DFT results

crystal & space group & theory & result & observed \\
\hline
Nb5W3 & P4/mmm & r2SCAN & number of electrons in occupied 4d states per Nb atom 4.2; niobium 4d band centre (filled states only, Fermi level at zero) -1.92 eV; number of electrons in occupied 5d states per W atom 4.9; tungsten 5d band centre (filled states only, Fermi level at zero) -1.96 eV & - \\
Sn4SeS3 & Pmn21 & r²SCAN+rVV10 & hole effective mass along b 0.66 m_0; m*$_h$,∥c 1.0 m_0; effective hole mass parallel to a 1.2 m_0 & - \\
Sc2Ga3Al & Fmmm & r2SCAN & electric field gradient V$_{zz}$ at Al 1.85 ×10²¹ V/m²; asymmetry parameter of the electric field gradient at Al 0.04; absolute value of the nuclear quadrupole coupling constant of aluminum 6.57 MHz; highest NQR transition frequency for Al 1.97 MHz & - \\
Mo$_2$Pd$_3$Pt$_2$ & C2/m, #12 & r2SCAN & volume-specific absorption cross-section σ$_{abs}$/V of a small sphere in H₂O (400–700 nm) 8.5 μm²/μm³; volume-specific absorption cross-section σ$_{abs}$/V of a small sphere in H₂O (700–1350 nm) 2.7 μm²/μm³ & - \\
Mg8PtIn2 & Immm & r2SCAN & elastic stiffness C44 31.4 GPa; elastic stiffness C55 13.4 GPa; elastic stiffness C66 46.0 GPa & - \\
Pb$_2$(C$_2$O$_4$)Cl$_2$ & C2/m, #12 & r²SCAN shifted to the HSE06 gap & long-wavelength limit of the optical refractive index n$_∞$ 2.03; optical dielectric constant 4.12; real part of the complex refractive index at 589 nm 2.09; long-wavelength refractive-index anisotropy 0.154; Δn(589 nm) 0.162; Abbe coefficient 25 & - \\
BaSrW2O8 & I-4m2 & r2SCAN & CBM effective mass 1.10 m_0 & - \\
In2Se3 & C2/m & HSE06 & theoretical energy gap 1.00 eV & In2Se3 (phase not stated): band gap = 1.25 eV (298 K) \\